Calculated properties

1. h-boron nitride, -1.5% (0001) biaxial strain: r2SCAN+rVV10 (remark: doubtful) directionally averaged hole effective mass (harmonic mean) 0.982 m_0
2. iron oxide (FeO4) in C2/c: r2SCAN+rVV10 (remark: doubtful) directionally averaged hole effective mass (harmonic mean) 2.767 m_0
3. B3NP2 in P3m1, +0.75% [11-20] uniaxial strain: DFT (PBEsol) directionally averaged hole effective mass (harmonic mean) 0.354 m_0
4. Ba3ZrSn2O9 in P-3m1: DFT (PBE) directionally averaged hole effective mass (harmonic mean) 1.102 m_0
5. Li2PbTiO4 in I-4m2: GLLB-SC directionally averaged hole effective mass (harmonic mean) 0.833 m_0
6. Al3B5N8 in Pmm2, at 1.5 GPa: rev-vdW-DF2 (remark: doubtful) directionally averaged hole effective mass (harmonic mean) 1.108 m_0
7. orthorhombic disilver sulfate, -2% (100) biaxial strain: DFT (PBEsol) (remark: doubtful) directionally averaged hole effective mass (harmonic mean) 1.199 m_0
8. aluminium nitride (AlN), ε = +1.6% along [0001], all other strain components zero: DFT (PBE) directionally averaged hole effective mass (harmonic mean) 0.738 m_0, strain-induced change in total energy 2.681 meV atom⁻¹, applied uniaxial stress (σ > 0 for tension) 5.619 GPa
9. sodium hexafluorogallate (Na3GaF6) in Fm-3m: SCAN (remark: doubtful) directionally averaged hole effective mass (harmonic mean) 3.217 m_0
10. PX-phase lead(II) titanate, (110) plane strained biaxially by -2.25%, remaining dimensions unchanged: DFT (PBE) (remark: doubtful) directionally averaged hole effective mass (harmonic mean) 1.333 m_0
11. arsenopyrite (iron arsenide sulfide): DFT (PBEsol) (remark: doubtful) directionally averaged hole effective mass (harmonic mean) 1.677 m_0
12. cubic perovskite lanthanum aluminium oxide, -1% [110] uniaxial strain: DFT (PBE) (remark: doubtful) directionally averaged hole effective mass (harmonic mean) 0.920 m_0
13. lead zirconate titanate 50/50 (Pb2ZrTiO6) in Pmm2, +0.75% [100] uniaxial strain: DFT (PBEsol) (remark: doubtful) directionally averaged hole effective mass (harmonic mean) 0.518 m_0
14. tantalum niobium oxide (Ta3NbO10) in Amm2, -2.4% (001) biaxial strain: DFT (PBEsol) (remark: doubtful) directionally averaged hole effective mass (harmonic mean) 2.651 m_0
15. diantimony tritelluride (Sb2Te3), 2D sheet, uniaxially strained in-plane by +4%, normal to a shortest lattice vector: DFT-LDA directionally averaged hole effective mass (harmonic mean) 0.302 m_0, strain-induced change in total energy 2.496 meV atom⁻¹, uniaxial membrane stress (negative in compression) 0.493 N/m
16. silver aluminum selenide (AgAl5Se8) in F-43m, -3% (001) biaxial strain: DFT (PBE) (remark: doubtful) directionally averaged hole effective mass (harmonic mean) 0.689 m_0
17. BaCaF2Cl2 in R-3m, at 2 GPa: DFT (PBE) directionally averaged hole effective mass (harmonic mean) 3.663 m_0
18. Al4P2AsSb in Pmm2, under 1.5 GPa: DFT (PBEsol) directionally averaged hole effective mass (harmonic mean) 0.360 m_0
19. tungsten molybdenum selenide (WMoSe4) in Pmmn, -0.5% (010) biaxial strain: GFN1-xTB (tight binding) directionally averaged hole effective mass (harmonic mean) 1.121 m_0, strain-induced change in total energy 0.513 meV atom⁻¹, average in-plane stress (tensile positive) -0.865 GPa
20. Pb3F5I in Cmc21, [010], [100] shear strain component = +2.4%: DFT (PBEsol) directionally averaged hole effective mass (harmonic mean) 1.470 m_0, strain-induced change in total energy 0.088 meV atom⁻¹, shear stress τ 0.092 GPa
21. BaMg2PAs in P4mm: DFT (PBE) directionally averaged hole effective mass (harmonic mean) 0.523 m_0, elastic stiffness c11 82.38 GPa, elastic stiffness c12 10.43 GPa, elastic stiffness c13 24.83 GPa, elastic stiffness c33 63.30 GPa
22. K4Na4SiGe3As8 in C2, -2.4% (001) biaxial strain: DFT (PBE) (remark: doubtful) directionally averaged hole effective mass (harmonic mean) 1.202 m_0
23. W3MoS7Se in P3m1, -1% uniaxial strain along [1-100]: PBE+D3(BJ) directionally averaged hole effective mass (harmonic mean) 0.875 m_0, strain-induced change in total energy 1.357 meV atom⁻¹, applied uniaxial stress (σ > 0 for tension) -2.361 GPa
24. Sc2Ge2Te5 in P-3m1, -3% biaxial strain in the (0001) plane, other dimensions held: r2SCAN+rVV10 directionally averaged hole effective mass (harmonic mean) 0.340 m_0, strain-induced change in total energy 18.10 meV atom⁻¹, average in-plane stress (tensile positive) -3.629 GPa
25. indium niobium carbide (InNbC2) in P63mc: WC directionally averaged hole effective mass (harmonic mean) 0.697 m_0
26. beta-Pb3P2O8 in R-3m, +1% biaxial strain in the (11-20) plane: DFT-LDA (remark: doubtful) directionally averaged hole effective mass (harmonic mean) 1.720 m_0
27. Hf2N2O in C2/c, -1% biaxial strain in the (001) plane: r2SCAN meta-GGA directionally averaged hole effective mass (harmonic mean) 0.738 m_0, strain-induced change in total energy 4.268 meV atom⁻¹, average in-plane stress (tensile positive) -5.256 GPa
28. Zn4S3O in Cm, -2.4% (010) biaxial strain: PBE+D3(BJ) directionally averaged hole effective mass (harmonic mean) 0.403 m_0, strain-induced change in total energy 8.437 meV atom⁻¹, average in-plane stress (tensile positive) -3.092 GPa
29. ScBN2 in P3m1: rSCAN directionally averaged hole effective mass (harmonic mean) 0.659 m_0
30. gallium aluminum arsenide (Ga2AlAs3) in P63mc: RPBE+D3 directionally averaged hole effective mass (harmonic mean) 0.129 m_0
31. Li5PS4Cl2 in Amm2, ε = +1.5% along [010], all other strain components zero: r2SCAN meta-GGA (remark: doubtful) directionally averaged hole effective mass (harmonic mean) 1.605 m_0
32. SiGeO4 in P21/c: mBJ directionally averaged hole effective mass (harmonic mean) 1.528 m_0